First-principles data

Crystal, Symmetry, System, Method, Volume per atom [A^3/atom]
C4H6N2S2Ge, Pmmn, -, r²SCAN+D3(BJ), 13.1
hexagonal Hf3PdCu2Zn3 intermetallic, #189, -, GGA-PBEsol, 15.6
orthorhombic BaMn3O4 (barium manganese oxide), #65, -, r²SCAN, 15.4
tetragonal HfTiNi2Cu2In2, #115, ordered P-4m2 structure with 67% unlike-atom pairs, MACE-MPA-0 (machine-learned potential), 15.7
C3BrN, P21/m, -, r²SCAN+D3(BJ), 18.4
tetragonal Ba2CuInO3S, #129, -, PET-OMAD-S (machine-learned potential), 17.4
rhombohedral Ti2Mo5 intermetallic, #166, -, GGA-PBEsol, 15.3
monoclinic Rb4TeSSe4, #8, (100) plane strained biaxially by +0.8%, SCAN+rVV10, 34.0